Relaxed structures from a DFT study of interstitial H in amorphous In-Ga-Sn oxide (In:Ga:Sn = 1:1:1)

They can include metastable forms and reference structures, such as a clean host or a free molecule. Learned potentials proposed many of the starting structures, and made any amorphous part.

A periodic cell (Ga19HIn19O95Sn19, charge +1), relaxed in HSE06:
153
Lattice="12.5001 0 0 0 12.5001 0 0 0 12.5001" pbc="T T T"
Sn 12.076 10.05 0.016
O 7.818 0.346 0.128
Sn 4.015 12.466 0.142
O 2.138 3.964 0.185
H 5.994 4.309 0.21
O 11.336 2.768 0.542
O 2.373 6.591 0.452
Sn 2.429 8.662 0.518
In 5.386 6.771 0.563
Ga 9.952 3.85 0.747
O 10.079 5.64 0.661
Sn 4.025 3.151 0.756
Ga 11.655 7.055 0.906
O 0.399 8.559 1.037
O 3.338 10.769 0.97
Sn 7.087 11.154 1.091
Sn 7.636 2.099 1.233
O 0.341 0.568 1.283
O 3.142 1.378 1.409
O 5.917 2.94 1.436
O 10.127 8.105 1.411
O 5.554 12.486 1.497
Ga 8.961 6.69 1.726
O 7.137 6.463 1.822
O 11.211 10.651 1.752
In 1.633 4.987 2.001
Ga 1.503 1.751 2.071
O 5.944 9.898 2.178
O 8.988 3.364 2.3
O 12.438 6.142 2.294
O 8.646 11.052 2.362
O 3.396 3.904 2.49
O 4.624 6.514 2.468
O 2.882 8.75 2.469
Ga 4.119 10.158 2.596
Ga 11.904 12.113 2.561
O 0.559 3.215 2.668
Ga 9.985 9.531 2.748
O 7.598 1.123 2.974
O 10.702 0.76 3.278
O 9.447 5.993 3.394
In 5.556 0.549 3.488
Sn 6.141 6.011 3.629
O 8.597 8.629 3.566
O 0.706 11.327 3.709
O 11.407 8.631 3.798
O 3.886 11.685 3.766
O 1.794 1.403 3.929
Ga 12.243 6.936 3.906
Sn 8.905 12.407 3.914
In 3.238 7.25 3.967
In 6.817 9.486 4.064
In 11.906 2.41 4.186
O 6.901 4.246 4.158
Sn 8.922 4.23 4.168
O 2.043 5.403 4.18
O 4.7 9.153 4.298
In 2.954 3.296 4.425
O 4.734 2.048 4.505
O 6.86 11.59 4.52
O 1.283 7.881 4.582
Sn 0.389 9.617 4.707
O 9.945 10.861 4.674
Sn 2.264 12.192 4.759
O 6.886 7.362 4.989
O 10.121 2.97 5.088
O 4.654 6.09 5.053
In 9.076 7.255 5.091
O 11.824 5.85 5.261
O 0.963 3.319 5.625
O 2.285 10.305 5.634
O 8.661 0.717 5.747
Ga 0.941 5.214 5.726
O 11.843 1.143 5.886
In 5.692 3.219 5.946
O 9.007 5.342 5.87
Ga 4.119 9.835 5.882
O 3.715 3.728 6.268
O 12.109 10.35 6.34
O 10.108 8.396 6.395
O 1.898 0.214 6.637
In 6.941 12.126 6.617
Sn 10.025 10.505 6.654
Sn 5.598 6.706 6.75
O 4.303 8.293 6.819
O 7.904 10.225 6.82
O 4.913 11.183 6.821
Sn 10.112 1.661 6.86
O 6.459 4.883 6.896
Sn 0.858 1.871 7.047
O 6.3 1.545 7.051
O 1.617 5.663 7.35
In 1.248 10.518 7.624
In 8.362 4.858 7.742
O 10.131 12.302 7.737
O 6.975 7.577 7.905
O 1.577 8.471 7.872
O 9.011 2.874 8.037
O 11.768 2.504 8.091
In 3.165 4.411 8.128
Ga 10.367 7.996 8.151
Ga 7.019 9.438 8.296
O 2.051 2.595 8.447
O 4.46 6.203 8.424
O 10.308 9.795 8.539
Ga 0.976 6.861 8.629
O 9.366 6.517 8.72
Ga 4.633 11.323 8.691
Ga 5.762 1.756 8.791
In 3.491 8.202 8.772
O 6.667 11.505 8.832
O 4.995 3.363 8.896
O 2.905 10.598 9.036
O 11.743 7.219 9.077
O 4.413 0.581 9.223
O 5.198 9.453 9.211
O 0.371 11.535 9.188
Ga 12.221 3.358 9.678
O 7.49 4.984 9.708
In 10.785 11.658 9.687
O 0.578 4.976 9.772
Ga 7.791 6.895 9.91
O 7.757 8.885 9.912
O 7.213 1.569 9.981
In 5.385 5.051 10.065
O 2.195 7.108 10.06
In 2.896 1.924 10.22
In 8.977 2.761 10.201
O 10.578 4.183 10.285
O 3.261 4.463 10.317
Ga 1.722 11.191 10.403
O 10.437 1.244 10.508
Sn 10.772 6.159 10.519
Sn 7.336 12.23 10.649
O 8.981 11.186 10.69
O 0.673 2.175 10.77
O 6.163 6.962 11.022
O 9.189 7.202 11.186
In 5.897 9.168 11.179
Ga 9.043 9.284 11.248
O 2.537 0.054 11.263
Sn 1.823 5.51 11.292
O 10.851 9.276 11.266
O 1.432 9.828 11.613
O 5.731 11.363 11.608
O 11.918 11.82 11.619
O 4.383 1.867 11.728
O 12.28 6.345 11.82
Sn 11.865 1.273 11.967
O 8.514 3.134 12.242
O 5.2 4.741 12.324
O 4.327 8.418 12.326
O 7.61 9.553 12.47

A periodic cell (Ga19HIn19O95Sn19, charge +1), relaxed in r2SCAN:
153
Lattice="12.5001 0 0 0 12.5001 0 0 0 12.5001" pbc="T T T"
O 7.843 0.316 0.145
Sn 4.036 12.457 0.121
O 2.113 3.89 0.168
O 2.378 6.562 0.439
In 5.331 6.604 0.442
Sn 2.467 8.675 0.514
O 11.304 2.725 0.579
O 10.104 5.652 0.557
Sn 4.146 3.196 0.716
Ga 9.959 3.863 0.705
Ga 11.713 7.067 0.87
O 3.357 10.727 0.93
O 0.433 8.555 1.034
Sn 7.09 11.099 1.096
O 0.375 0.562 1.228
Sn 7.639 2.115 1.208
O 10.161 8.117 1.347
O 3.205 1.391 1.405
O 5.546 12.381 1.502
Ga 8.975 6.718 1.633
O 5.826 2.627 1.726
O 7.157 6.47 1.742
O 11.227 10.648 1.707
Ga 1.541 1.782 1.991
In 1.668 4.994 1.968
O 5.963 9.811 2.168
O 8.983 3.452 2.272
O 12.436 6.123 2.255
O 8.677 11.044 2.34
O 4.596 6.607 2.393
O 3.456 3.938 2.463
O 2.849 8.801 2.497
Ga 11.938 12.106 2.514
O 0.586 3.229 2.619
Ga 4.157 10.18 2.593
Ga 9.981 9.537 2.692
O 7.658 1.164 2.966
O 10.731 0.745 3.248
In 5.532 0.821 3.349
O 9.564 6.081 3.317
Sn 6.15 6.212 3.528
O 8.577 8.625 3.488
O 0.733 11.315 3.656
O 3.949 11.748 3.705
O 11.373 8.631 3.774
O 1.763 1.405 3.881
Ga 12.171 6.918 3.859
In 3.196 7.265 3.946
Sn 8.909 12.409 3.902
Sn 9.125 4.31 4.116
In 6.838 9.553 4.1
In 11.982 2.344 4.156
O 7.041 4.485 4.177
O 2.032 5.391 4.156
O 4.71 9.159 4.298
In 2.965 3.343 4.398
O 6.875 11.643 4.478
O 1.224 7.828 4.592
O 4.652 2.025 4.715
Sn 0.396 9.608 4.668
O 9.931 10.84 4.665
Sn 2.315 12.194 4.699
O 4.667 6.1 4.964
In 9.097 7.319 5.044
O 6.896 7.424 5.008
O 10.193 2.965 5.066
H 6.87 4.635 5.217
O 11.753 5.75 5.15
O 0.939 3.291 5.612
O 2.301 10.279 5.582
O 8.655 0.736 5.735
Ga 0.886 5.19 5.67
O 9.061 5.394 5.837
O 11.847 1.066 5.878
Ga 4.116 9.793 5.891
O 3.538 3.907 6.301
O 12.127 10.363 6.313
O 10.162 8.374 6.399
In 5.349 3.015 6.468
O 1.937 0.173 6.601
O 6.508 4.792 6.588
Sn 10.053 10.486 6.641
In 6.952 12.068 6.583
Sn 5.535 6.645 6.721
Sn 10.112 1.654 6.835
O 4.228 8.223 6.807
O 7.891 10.139 6.768
O 4.929 11.119 6.841
Sn 0.851 1.815 7.035
O 6.312 1.387 7.233
O 1.498 5.739 7.288
In 1.288 10.565 7.581
In 8.363 4.848 7.679
O 10.095 12.288 7.726
O 6.941 7.481 7.892
O 1.543 8.506 7.927
O 8.991 2.869 8.004
O 11.746 2.488 8.066
In 2.93 4.474 8.189
Ga 10.355 7.979 8.171
Ga 7.009 9.384 8.265
O 2.078 2.506 8.41
O 4.453 6.092 8.403
O 10.331 9.787 8.54
Ga 0.923 6.893 8.632
O 5.08 3.3 8.705
O 9.331 6.504 8.719
Ga 4.661 11.274 8.715
In 3.481 8.18 8.793
O 6.7 11.46 8.853
Ga 5.747 1.63 8.977
O 2.921 10.569 9.047
O 11.703 7.186 9.128
O 0.404 11.613 9.141
O 5.213 9.399 9.184
O 4.358 0.502 9.304
O 7.481 4.882 9.632
In 10.804 11.68 9.645
Ga 12.169 3.341 9.662
O 0.655 4.887 9.693
Ga 7.728 6.851 9.843
O 7.773 8.861 9.867
O 2.224 6.991 10.017
O 7.214 1.534 10.094
In 5.362 4.906 10.105
In 8.923 2.805 10.168
In 2.813 1.932 10.284
O 10.567 4.184 10.303
O 3.23 4.267 10.278
Ga 1.725 11.199 10.385
O 10.396 1.255 10.488
Sn 10.699 6.166 10.599
O 9.064 11.124 10.725
Sn 7.407 12.159 10.678
O 0.625 2.161 10.755
O 6.129 6.908 10.915
O 9.071 7.164 11.205
In 5.918 9.117 11.177
Ga 9.062 9.219 11.232
O 2.472 0.062 11.317
Sn 1.818 5.426 11.293
O 10.88 9.105 11.263
O 1.432 9.796 11.554
O 5.759 11.307 11.602
O 11.896 11.785 11.569
O 4.445 1.838 11.693
O 12.32 6.298 11.788
Sn 11.827 1.245 11.963
O 8.493 3.16 12.229
O 5.118 4.68 12.242
O 4.32 8.351 12.259
O 7.641 9.499 12.46
Sn 12.081 10.014 12.47

A periodic cell (Ga19HIn19O95Sn19, charge +1), relaxed in HSE06:
153
Lattice="12.5001 0 0 0 12.5001 0 0 0 12.5001" pbc="T T T"
O 7.818 0.308 0.143
Sn 4.035 12.457 0.12
O 2.116 3.918 0.154
O 2.35 6.571 0.425
In 5.342 6.594 0.448
Sn 2.469 8.663 0.517
O 11.258 2.682 0.58
O 10.086 5.627 0.576
Sn 4.134 3.195 0.701
Ga 9.935 3.843 0.705
Ga 11.71 7.069 0.866
O 3.365 10.736 0.933
O 0.433 8.557 1.025
Sn 7.098 11.112 1.112
O 0.372 0.562 1.248
Sn 7.626 2.102 1.204
O 3.194 1.393 1.378
O 10.159 8.097 1.367
O 5.54 12.377 1.506
Ga 8.98 6.693 1.646
O 5.817 2.619 1.694
O 11.236 10.64 1.715
O 7.156 6.492 1.759
Ga 1.55 1.765 2.015
In 1.644 4.971 1.958
O 5.974 9.83 2.172
O 8.947 3.445 2.27
O 12.444 6.133 2.254
O 3.416 3.904 2.446
O 4.604 6.569 2.394
O 8.681 11.042 2.35
O 2.882 8.791 2.48
Ga 11.931 12.103 2.523
O 0.57 3.207 2.615
Ga 4.163 10.193 2.589
Ga 9.991 9.525 2.696
O 7.653 1.135 2.947
O 10.728 0.733 3.264
In 5.531 0.819 3.344
O 9.539 6.066 3.335
Sn 6.153 6.225 3.534
O 8.596 8.642 3.526
O 0.729 11.325 3.679
O 3.939 11.757 3.717
O 11.4 8.647 3.775
O 1.8 1.411 3.89
Ga 12.21 6.94 3.855
In 3.204 7.257 3.921
Sn 8.907 12.404 3.913
Sn 9.097 4.301 4.113
O 2.039 5.395 4.147
In 6.846 9.557 4.086
In 11.963 2.354 4.151
O 7.029 4.502 4.181
O 4.724 9.18 4.297
In 2.986 3.345 4.393
O 6.89 11.635 4.489
O 1.254 7.863 4.568
O 4.7 2.063 4.691
Sn 0.401 9.62 4.68
O 9.933 10.859 4.693
Sn 2.308 12.197 4.71
O 10.183 2.975 5.047
O 4.672 6.131 4.968
O 6.9 7.426 4.994
In 9.092 7.303 5.054
H 6.863 4.648 5.213
O 11.784 5.802 5.164
O 0.939 3.301 5.597
O 2.302 10.297 5.6
O 8.66 0.743 5.738
Ga 0.9 5.194 5.668
O 9.046 5.377 5.836
O 11.844 1.105 5.873
Ga 4.118 9.797 5.888
O 3.542 3.876 6.299
O 12.128 10.339 6.325
O 10.131 8.38 6.4
In 5.364 3.019 6.466
O 1.915 0.199 6.591
O 6.504 4.8 6.585
In 6.948 12.068 6.581
Sn 5.542 6.657 6.721
Sn 10.047 10.486 6.653
Sn 10.117 1.648 6.836
O 4.245 8.234 6.809
O 7.902 10.175 6.812
O 4.939 11.111 6.846
Sn 0.854 1.844 7.018
O 6.308 1.384 7.225
O 1.498 5.711 7.303
In 1.276 10.544 7.595
In 8.359 4.839 7.684
O 10.126 12.288 7.721
O 6.929 7.509 7.878
O 1.559 8.493 7.926
O 9.012 2.868 8.011
O 11.759 2.485 8.067
In 2.952 4.467 8.179
Ga 10.345 7.975 8.162
Ga 6.995 9.394 8.28
O 2.064 2.518 8.415
O 4.458 6.094 8.388
O 10.333 9.78 8.537
Ga 0.927 6.887 8.628
O 5.096 3.302 8.704
O 9.327 6.498 8.702
Ga 4.654 11.277 8.715
In 3.489 8.166 8.778
O 6.671 11.45 8.872
Ga 5.758 1.63 8.97
O 2.915 10.578 9.032
O 11.7 7.172 9.103
O 5.193 9.392 9.209
O 0.395 11.556 9.166
O 4.36 0.515 9.287
O 7.452 4.92 9.608
Ga 12.179 3.331 9.666
O 0.628 4.895 9.727
In 10.805 11.672 9.65
Ga 7.736 6.852 9.853
O 7.762 8.852 9.874
O 2.229 6.986 10.005
O 7.232 1.507 10.076
In 5.358 4.915 10.1
In 8.959 2.748 10.173
In 2.817 1.916 10.268
O 10.562 4.172 10.295
O 3.229 4.284 10.259
Ga 1.739 11.181 10.388
O 10.435 1.244 10.485
Sn 10.714 6.149 10.566
O 9.043 11.14 10.69
Sn 7.375 12.142 10.685
O 0.635 2.16 10.768
O 6.14 6.914 10.939
O 9.111 7.164 11.176
In 5.903 9.116 11.19
Ga 9.056 9.239 11.216
O 2.493 0.049 11.299
Sn 1.824 5.434 11.284
O 10.867 9.148 11.283
O 1.442 9.8 11.579
O 5.729 11.318 11.599
O 11.892 11.788 11.591
O 4.423 1.839 11.688
O 12.292 6.307 11.783
Sn 11.848 1.239 11.969
O 8.485 3.124 12.221
O 5.094 4.686 12.236
O 4.327 8.341 12.287
O 7.63 9.548 12.436
Sn 12.088 10.02 12.478

A periodic cell (Ga19HIn19O95Sn19, charge +1), relaxed in r2SCAN:
153
Lattice="12.5001 0 0 0 12.5001 0 0 0 12.5001" pbc="T T T"
Sn 12.098 10.063 0.021
O 7.798 0.35 0.132
Sn 4.024 12.45 0.112
O 2.119 3.9 0.241
O 2.346 6.549 0.487
In 5.395 6.632 0.539
Sn 2.449 8.65 0.518
O 11.351 2.805 0.599
Sn 4.142 3.188 0.633
Ga 9.95 3.893 0.738
O 10.057 5.685 0.667
Ga 11.634 7.079 0.907
O 3.329 10.734 0.95
O 0.416 8.559 1.058
Sn 7.103 11.108 1.089
Sn 7.627 2.137 1.217
O 0.353 0.576 1.265
O 3.208 1.446 1.413
O 10.124 8.153 1.398
O 5.527 12.356 1.482
O 5.8 2.641 1.661
Ga 8.948 6.748 1.744
O 11.229 10.667 1.757
O 7.122 6.531 1.87
Ga 1.533 1.753 2.01
In 1.566 5.024 1.97
O 5.975 9.818 2.182
O 8.979 3.409 2.291
O 12.36 6.138 2.312
O 8.672 11.056 2.35
O 3.54 4.022 2.482
O 4.596 6.306 2.496
O 2.939 8.718 2.476
H 4.044 4.903 2.576
Ga 4.164 10.162 2.584
Ga 11.929 12.124 2.568
O 0.659 3.232 2.692
Ga 9.985 9.563 2.755
O 7.628 1.159 2.965
In 5.526 0.739 3.331
O 10.714 0.78 3.255
O 9.454 6.019 3.398
O 8.603 8.627 3.557
Sn 6.203 6.071 3.692
O 0.736 11.324 3.69
O 3.936 11.711 3.716
O 11.394 8.64 3.807
O 1.785 1.388 3.898
Ga 12.198 6.939 3.923
Sn 8.894 12.419 3.906
In 3.243 7.273 4.015
In 6.842 9.529 4.115
In 11.926 2.389 4.171
O 6.895 4.248 4.166
Sn 8.935 4.236 4.167
O 2.048 5.375 4.158
O 4.712 9.137 4.317
In 2.876 3.276 4.455
O 6.859 11.638 4.477
O 4.634 2.043 4.551
O 1.265 7.853 4.594
Sn 0.399 9.62 4.709
O 9.961 10.868 4.654
Sn 2.323 12.182 4.736
O 10.146 2.971 5.084
O 4.673 6.116 5.079
In 9.106 7.279 5.107
O 6.913 7.408 5.063
O 11.802 5.829 5.27
O 0.941 3.307 5.63
O 2.305 10.277 5.611
O 8.653 0.728 5.744
Ga 0.93 5.212 5.728
O 11.841 1.097 5.872
In 5.671 3.235 5.945
O 9.018 5.351 5.866
Ga 4.13 9.805 5.907
O 3.701 3.799 6.26
O 12.12 10.372 6.347
O 10.163 8.408 6.402
O 1.925 0.178 6.626
Sn 10.031 10.521 6.648
In 6.911 12.131 6.578
Sn 5.588 6.699 6.82
O 7.887 10.196 6.764
O 4.902 11.172 6.83
Sn 10.104 1.667 6.853
O 6.458 4.885 6.91
O 4.274 8.266 6.857
O 6.271 1.55 7.041
Sn 0.839 1.818 7.05
O 1.616 5.677 7.343
In 1.281 10.542 7.617
In 8.37 4.858 7.734
O 10.115 12.31 7.744
O 7.004 7.558 7.949
O 1.587 8.482 7.899
O 8.98 2.868 8.017
O 11.737 2.5 8.071
In 3.159 4.411 8.142
Ga 10.375 8.019 8.171
Ga 7.049 9.447 8.303
O 2.036 2.574 8.412
O 4.467 6.183 8.514
O 10.276 9.817 8.55
Ga 0.976 6.867 8.633
O 9.402 6.504 8.707
Ga 4.647 11.305 8.713
Ga 5.736 1.743 8.787
In 3.491 8.206 8.84
O 6.694 11.499 8.809
O 4.995 3.368 8.893
O 11.768 7.296 9.112
O 2.912 10.59 9.072
O 4.39 0.565 9.213
O 5.22 9.444 9.219
O 0.38 11.597 9.161
Ga 12.174 3.349 9.663
O 7.547 4.918 9.726
In 10.783 11.675 9.694
O 0.488 5.002 9.757
Ga 7.816 6.877 9.903
O 7.787 8.892 9.914
O 7.182 1.573 9.981
O 2.196 7.052 10.085
In 2.87 1.956 10.224
In 8.899 2.825 10.185
In 5.41 4.976 10.164
O 10.554 4.166 10.316
O 3.136 4.297 10.306
Ga 1.701 11.22 10.408
O 10.389 1.275 10.517
Sn 10.814 6.147 10.503
Sn 7.348 12.229 10.649
O 9.002 11.182 10.73
O 0.643 2.199 10.765
O 6.222 6.933 11.013
O 9.224 7.206 11.171
In 5.925 9.117 11.2
O 2.491 0.089 11.291
Sn 1.79 5.449 11.308
Ga 9.077 9.266 11.253
O 10.89 9.276 11.252
O 1.436 9.817 11.587
O 5.734 11.318 11.578
O 11.937 11.839 11.604
O 4.454 1.813 11.675
O 12.297 6.31 11.859
Sn 11.825 1.302 11.974
O 8.503 3.169 12.246
O 5.081 4.74 12.267
O 4.341 8.332 12.328
O 7.648 9.501 12.488

A periodic cell (Ga19HIn19O95Sn19, charge +1), relaxed in HSE06:
153
Lattice="12.5001 0 0 0 12.5001 0 0 0 12.5001" pbc="T T T"
Sn 12.098 10.064 0.021
O 7.783 0.344 0.131
Sn 4.028 12.459 0.117
O 2.126 3.923 0.234
O 2.318 6.554 0.476
In 5.402 6.625 0.54
Sn 2.447 8.637 0.521
O 11.329 2.772 0.588
Sn 4.14 3.191 0.617
Ga 9.938 3.867 0.739
O 10.05 5.656 0.661
Ga 11.642 7.079 0.9
O 0.415 8.562 1.044
O 3.34 10.752 0.956
Sn 7.109 11.134 1.111
Sn 7.618 2.129 1.216
O 0.35 0.571 1.277
O 3.195 1.46 1.381
O 10.123 8.121 1.424
O 5.527 12.375 1.494
O 5.808 2.667 1.617
Ga 8.952 6.711 1.735
O 11.237 10.653 1.761
O 7.121 6.544 1.874
Ga 1.538 1.734 2.025
In 1.554 5.004 1.966
O 5.98 9.852 2.192
O 8.957 3.402 2.29
O 12.372 6.143 2.306
O 8.678 11.058 2.363
O 3.534 4.014 2.469
O 4.608 6.29 2.494
O 2.957 8.717 2.462
H 4.038 4.886 2.564
Ga 4.163 10.175 2.58
Ga 11.921 12.116 2.569
O 0.648 3.212 2.687
Ga 9.992 9.547 2.755
O 7.627 1.126 2.946
O 10.717 0.77 3.269
In 5.541 0.702 3.368
O 9.429 6.015 3.404
O 8.614 8.656 3.6
Sn 6.204 6.072 3.689
O 0.729 11.329 3.71
O 3.923 11.711 3.736
O 11.415 8.65 3.811
O 1.831 1.391 3.897
Ga 12.227 6.954 3.913
Sn 8.901 12.418 3.918
In 3.253 7.27 3.989
O 2.059 5.376 4.142
In 6.838 9.53 4.104
In 11.913 2.4 4.165
Sn 8.925 4.241 4.168
O 6.902 4.267 4.165
O 4.715 9.153 4.317
In 2.905 3.272 4.448
O 4.684 2.072 4.532
O 6.865 11.634 4.495
O 1.289 7.879 4.568
Sn 0.404 9.626 4.717
O 9.963 10.889 4.686
Sn 2.309 12.181 4.746
O 6.91 7.407 5.043
O 10.139 2.982 5.066
O 4.676 6.144 5.071
In 9.09 7.273 5.114
O 11.839 5.851 5.262
O 0.96 3.31 5.613
O 2.299 10.29 5.632
O 8.654 0.743 5.744
Ga 0.953 5.213 5.72
O 11.839 1.138 5.868
O 9.02 5.348 5.87
Ga 4.125 9.808 5.908
In 5.674 3.233 5.97
O 3.709 3.8 6.251
O 10.13 8.408 6.412
O 12.122 10.344 6.354
O 1.901 0.201 6.611
In 6.918 12.132 6.59
Sn 10.029 10.515 6.661
Sn 10.108 1.669 6.849
Sn 5.585 6.705 6.812
O 7.902 10.232 6.811
O 4.916 11.158 6.837
O 6.468 4.9 6.883
O 4.277 8.272 6.858
O 6.274 1.543 7.048
Sn 0.845 1.845 7.036
O 1.617 5.656 7.349
In 1.259 10.505 7.637
In 8.367 4.864 7.739
O 10.139 12.313 7.732
O 6.973 7.588 7.934
O 1.585 8.459 7.923
O 9.005 2.877 8.02
O 11.756 2.501 8.071
In 3.166 4.398 8.138
Ga 10.372 8.012 8.172
Ga 7.025 9.459 8.315
O 2.054 2.56 8.403
O 4.467 6.176 8.496
Ga 0.974 6.837 8.648
O 10.305 9.812 8.551
O 9.374 6.519 8.709
Ga 4.636 11.309 8.712
Ga 5.742 1.744 8.796
In 3.494 8.183 8.825
O 6.665 11.49 8.83
O 5.023 3.379 8.873
O 11.75 7.241 9.098
O 2.901 10.6 9.052
O 4.389 0.574 9.204
O 5.189 9.439 9.248
O 0.373 11.546 9.187
Ga 12.179 3.351 9.666
O 7.52 4.951 9.709
In 10.784 11.686 9.687
O 0.52 4.984 9.772
Ga 7.801 6.887 9.91
O 7.769 8.894 9.919
O 7.202 1.552 9.972
O 2.209 7.038 10.083
In 2.865 1.939 10.217
In 8.93 2.786 10.184
In 5.402 4.983 10.154
O 10.553 4.175 10.296
O 3.148 4.291 10.295
Ga 1.719 11.204 10.409
O 10.423 1.273 10.507
Sn 10.784 6.15 10.516
O 8.99 11.2 10.693
Sn 7.323 12.216 10.658
O 0.646 2.193 10.767
O 6.209 6.948 11.024
O 9.211 7.21 11.17
In 5.903 9.127 11.215
Ga 9.058 9.295 11.239
O 2.509 0.075 11.282
Sn 1.808 5.443 11.302
O 10.865 9.273 11.291
O 1.444 9.823 11.611
O 5.705 11.34 11.579
O 11.913 11.837 11.621
O 4.436 1.816 11.669
O 12.273 6.313 11.844
Sn 11.841 1.293 11.971
O 8.511 3.131 12.238
O 5.055 4.754 12.252
O 4.344 8.331 12.36
O 7.628 9.561 12.467

A periodic cell (Ga19HIn19O95Sn19, charge -1), relaxed in r2SCAN:
153
Lattice="12.5001 0 0 0 12.5001 0 0 0 12.5001" pbc="T T T"
O 8.363 3.056 0.049
Sn 4.199 12.29 0.054
O 11.183 3.009 0.327
O 2.311 6.687 0.503
Sn 4.127 2.977 0.554
In 5.255 6.481 0.581
Sn 2.473 8.72 0.572
Sn 7.042 1.729 0.802
O 9.874 5.671 0.881
Ga 11.514 7.105 0.927
O 0.373 8.595 1.02
O 3.402 10.66 0.959
Sn 7.152 10.932 0.959
O 3.133 1.197 1.104
Ga 9.799 3.851 1.08
O 0.35 0.704 1.365
O 10.072 8.23 1.411
O 5.713 12.336 1.502
O 11.216 10.743 1.715
O 5.667 2.727 1.854
In 1.406 4.942 1.934
O 7.089 6.42 1.913
Ga 8.877 6.873 1.903
Ga 1.663 1.889 2.074
O 5.969 9.75 2.104
O 2.982 3.471 2.226
O 12.291 6.205 2.319
O 8.612 11.026 2.324
O 4.483 6.203 2.49
O 2.859 8.771 2.581
Ga 4.187 10.15 2.636
Ga 11.971 12.136 2.621
O 7.705 1.283 2.726
O 0.422 3.189 2.663
Ga 10.024 9.649 2.821
O 9.877 3.522 2.897
O 10.686 0.796 3.197
In 5.597 0.801 3.335
Sn 6.082 5.878 3.619
O 9.593 6.31 3.619
O 8.59 8.673 3.579
O 11.484 8.639 3.715
O 0.766 11.255 3.681
O 3.965 11.771 3.653
Sn 8.87 0.013 3.765
O 1.933 1.425 3.886
Ga 11.498 6.774 3.872
In 3.205 7.168 3.971
In 6.86 9.666 4.033
In 11.61 2.552 4.082
O 2.111 5.294 4.051
O 7.085 4.271 4.269
O 4.783 9.225 4.298
In 2.964 3.311 4.417
Sn 9.119 4.46 4.447
O 10.081 10.939 4.437
O 6.846 11.8 4.394
O 4.759 2.137 4.55
Sn 0.556 9.436 4.651
Sn 2.325 12.191 4.677
O 6.696 7.359 4.837
O 1.362 7.677 4.844
O 4.629 5.963 5.117
O 11.759 5.623 5.208
In 8.679 7.525 5.387
O 10.103 3.095 5.497
O 1.041 3.399 5.611
Ga 0.988 5.325 5.582
O 2.364 10.309 5.556
O 8.732 0.655 5.717
O 11.869 1.19 5.793
Ga 4.157 9.807 5.888
In 5.756 3.24 5.987
O 9.02 5.582 6.077
O 10.378 8.326 6.19
O 12.179 10.311 6.242
O 3.751 3.663 6.33
O 8.048 10.186 6.288
Sn 10.135 10.51 6.425
In 6.959 12.118 6.529
O 1.912 0.233 6.585
Sn 5.678 6.736 6.73
O 4.341 8.265 6.82
O 4.929 11.198 6.781
Sn 10.153 1.597 6.917
Sn 0.878 1.942 6.974
O 6.502 4.87 7.043
O 6.259 1.531 7.118
O 1.633 5.723 7.28
O 7.34 7.754 7.346
In 1.296 10.707 7.516
O 1.665 8.621 7.739
O 10.253 12.162 7.716
In 8.451 4.69 7.831
Ga 10.295 7.861 7.952
O 11.762 2.403 8.106
In 3.157 4.41 8.108
Ga 7.743 9.436 8.137
O 9.002 2.727 8.151
O 9.708 9.585 8.316
Ga 0.967 7.057 8.382
O 1.974 2.649 8.535
O 4.6 6.227 8.466
O 6.965 11.126 8.548
O 9.425 6.4 8.737
Ga 4.761 11.082 8.654
In 3.485 8.177 8.773
Ga 5.795 1.766 8.887
O 11.761 7.379 8.911
O 2.908 10.774 8.895
O 4.872 3.293 9.121
O 0.309 11.44 9.195
O 5.047 9.359 9.383
O 5.174 0.144 9.547
Ga 12.125 3.295 9.688
O 7.617 4.84 9.833
O 0.315 5.038 9.771
In 10.753 11.664 9.81
O 7.327 1.53 9.948
O 7.743 8.588 9.864
O 1.999 7.225 9.96
In 5.5 5.021 10.136
O 10.48 4.126 10.205
Ga 8 6.686 10.214
O 3.17 4.922 10.265
Sn 10.952 6.077 10.297
Ga 1.75 11.192 10.345
In 8.942 2.736 10.433
Sn 7.142 12.11 10.446
O 8.841 11.058 10.504
In 2.563 2.053 10.59
O 10.332 1.152 10.657
O 0.463 2.072 10.784
H 3.3 4.106 10.796
Ga 9.089 9.218 11.127
O 10.889 9.57 11.05
O 2.765 12.492 11.127
O 6.325 6.77 11.162
O 9.487 7.192 11.192
In 5.958 8.917 11.183
Sn 1.564 5.783 11.331
O 1.487 9.847 11.589
O 5.796 11.051 11.668
O 12.061 11.897 11.662
O 12.168 6.529 11.811
O 5.327 1.503 12.01
Sn 11.737 1.301 12.159
O 5.015 4.607 12.211
O 7.851 0.093 12.406
O 4.362 8.244 12.361
O 7.743 9.292 12.441
O 1.64 4.172 12.489
Sn 12.103 10.092 12.494
